First-principles data

a-InGaZnO$_4$ at a low density of 5.24 g/cm³, In atom (neighbours O at 2.07, 2.07, 2.13, 2.18 and 2.25 Å; nearest metal Ga at 2.92 Å; 4.97 Å from the defect) at an O vacancy (charge +1; the missing O was bonded to 1 In and 2 Zn; nearest metals Zn at 2.0 Å, In at 2.2 Å, Zn at 2.9 Å, Ga at 3.1 Å and Ga at 3.3 Å) by LAK on r2SCAN geometries (remark: not checked against measurements; a learned potential made the glass; it may ionize in a larger cell; the isotropic part lacks core polarization; this form is never the stable one in HSE06) => isotropic hyperfine constant A$_{iso}$ of ¹¹⁵In 205 MHz, principal value of A(¹¹⁵In) with the smallest magnitude 204 MHz, ¹¹⁵In HFCC (intermediate-magnitude principal component) 204 MHz, ¹¹⁵In hyperfine coupling tensor principal component (largest in magnitude) 209 MHz